First-principles data

Task: estimate the GGA-PBEsol result for CaAuP (P63/mmc).
Answer: net magnetic moment 0.00 μB per atom

Task: estimate the GGA-PBE result for Hf5Os4Pd (P4/mmm).
Answer: net magnetic moment 0.00 μB per atom

Task: estimate the GGA-PBE result for Berthollet's salt (R3m).
Answer: net magnetic moment 0.00 μB per atom

Q: What does r²SCAN+U give for nickel(III) fluoride (Fm-3m)?
A: The net magnetic moment is 0.25 μB per atom.

Task: estimate the r²SCAN result for Cu2CdGeTe4 (I-42m).
Answer: net magnetic moment 0.00 μB per atom

Task: estimate the GGA-PBE result for ZrB6 (Pm-3m).
Answer: net magnetic moment 0.00 μB per atom

Q: What does LAK give for CaBe2P2 (P-3m1)?
A: The net magnetic moment is 0.00 μB per atom.

Q: What does r²SCAN give for AgIn5S8 (F-43m)?
A: The net magnetic moment is 0.00 μB per atom.

Task: estimate the HSEsol result for ordered Ba0.5Sr0.5HgO2 (P2/m).
Answer: net magnetic moment 0.00 μB per atom

Q: What does r²SCANh give for RbLuW2O8 (Pccm)?
A: The net magnetic moment is 0.00 μB per atom.

Q: What does GGA-PBE give for Rb2PdC2 (P-3m1)?
A: The net magnetic moment is 0.00 μB per atom.

Task: estimate the r²SCAN result for LiZrPtZn (F-43m).
Answer: net magnetic moment 0.23 μB per atom

Q: What does GGA-PBE give for CrTi2O6 (C2/c)?
A: The net magnetic moment is 0.22 μB per atom.

Q: What does GGA-PBE give for CuBe3 (R3m)?
A: The net magnetic moment is 0.00 μB per atom.

Task: estimate the r²SCAN+rVV10 result for HfMo3Mn3 (P-6m2).
Answer: net magnetic moment 0.00 μB per atom

Q: What does r²SCAN give for SrMnSbAs (I4/mmm)?
A: The net magnetic moment is 0.00 μB per atom.

Task: estimate the r²SCAN result for La2Cr2O3Se2 (I4/mmm).
Answer: net magnetic moment 0.00 μB per atom

Task: estimate the GGA-PBE result for InAlS2 (Fdd2).
Answer: net magnetic moment 0.00 μB per atom

Task: estimate the r²SCAN result for CaCu2SiS4 (Pmn21).
Answer: net magnetic moment 0.00 μB per atom

Task: estimate the r²SCAN result for Sr2Sb2O2S3 (C2/c).
Answer: net magnetic moment 0.00 μB per atom

Task: estimate the r²SCAN result for rubidium nickel trichloride (Pm-3m).
Answer: net magnetic moment 0.00 μB per atom

Task: estimate the GGA-PBE result for Cr2SbO6 (P42/mnm).
Answer: net magnetic moment 0.56 μB per atom

Task: estimate the r²SCAN+D4 result for ordered PBr3.5Cl5.5 (P1).
Answer: net magnetic moment 0.00 μB per atom

Task: estimate the r²SCAN result for Rb2TlReO6 (Fm-3m).
Answer: net magnetic moment 0.00 μB per atom

Q: What does r²SCAN give for NbCo2B (P21/c)?
A: The net magnetic moment is 0.00 μB per atom.

Q: What does r²SCAN+U give for CsVO2 (I-42d)?
A: The net magnetic moment is 0.00 μB per atom.

Q: What does r²SCAN give for KGd(CO3)2 (C2/c) (remark: the magnetic order is undecided)?
A: The net magnetic moment is 0.00 μB per atom.

Q: What does r²SCAN+rVV10 give for NHCl4 (P-1)?
A: The net magnetic moment is 0.00 μB per atom.

Task: estimate the r²SCAN result for Na3MoRh2As3 (P21/m).
Answer: net magnetic moment 0.00 μB per atom

Q: What does r²SCAN give for Ca3Zn7Si5 (I4mm)?
A: The net magnetic moment is 0.00 μB per atom.

Q: What does r²SCAN give for Cs3Na2Os2O11 (P1) (remark: the magnetic order is undecided)?
A: The net magnetic moment is 0.06 μB per atom.

Q: What does r²SCAN give for LaLuSc2O6 (Pmn21)?
A: The net magnetic moment is 0.00 μB per atom.